MS1 predicts that zirconium-site vanadium in ZrLa₂SrO₆ [R3, #146] (1 in 4) has a calculated gap between filled and empty levels of 1.163 eV.
DFT-HSE06 gives ceria (cerium dioxide) [Fm3̄m, #225] a calculated widest gap near the Fermi level of 3.618 eV and a calculated gap between filled and empty levels of 3.618 eV. Measurements on it find a band gap of 3.2 eV (cubic).
MACE-MPA-0 (machine-learned potential) gives the (110) surface of IrNi3CuAl5 [P4mm] (4.1 Å film) a surface energy of 1.54 J/m².
PET-OMat-S (machine-learned potential) gives Au3TaSe2S2 [Cmm2] a shear modulus (Hill average) of 16.21 GPa, a Young's modulus (Hill average) of 41.43 GPa, a highest zone-centre vibration of the computed cell of 365.6 cm⁻¹, an energy of mixing from Au3TaSe4 and Au3TaS4 in the P-43m structure of -0.607 meV/atom, a Poisson's ratio (Hill average) of 0.277 and a longitudinal speed of sound in a polycrystal of 2.698 km/s.
DFT-HSE06 gives the (001) surface of CoGeO3 [C2/c] (7.4 Å film) a mean distance to the nearest neighbour of 1.782 Å, a distance between the film's outermost nuclei of 6.503 Å and a shortest distance between two atoms of 1.688 Å.
vdW-DF-C09 predicts that a (110)-oriented NiCo₄ surface [I4/m, #87] (7.7 Å film) has a density of states within about 0.2 eV of the Fermi level of 1.177 states/eV per atom, a spin polarisation near the Fermi level of -67.54 % and a largest spin moment on one atom of 1.925 μB.
DFT-r2SCAN predicts that Cu4AlGa3Te8 [C2] has a hole mass (harmonic mean over directions) of 0.199 m_e and an energy of mixing from CuGaTe2 and CuAlTe2 in the I-42d structure of 0.343 meV/atom.
DFT (LDA) gives a (112̄0)-oriented NbYN₂ surface [P6₃/mmc, #194] (6.3 Å film) (remark: doubtful: it includes the strain energy of another functional's geometry) a surface energy of 2.87 J/m².
DFT-PBEsol gives Cd₂Be₂STe₃ [Pmm2, #25] a volume of 25.4 Å³ per atom.
DFT-PBEsol gives Ru substituting for Mo in W2MoAl3N6 [P3m1] (1 in 4) (remark: doubtful: the cells may differ in a second way, such as a distortion that only some of them made, so their differences needn't come from the stated change) a density of states within about 0.4 eV of the Fermi level of 0.350 states/eV per atom, a net spin moment of the cell of 0.000 μB and a largest spin moment on one atom of 0.000 μB.
rSCAN predicts that Pb₃BaO₄ [Pm, #6] has a hole mass (harmonic mean over directions) of 1.001 m_e.
DFT-PBEsol predicts that Np4AsP3 [Im-3m] has a net moment of 1.91 μB per atom.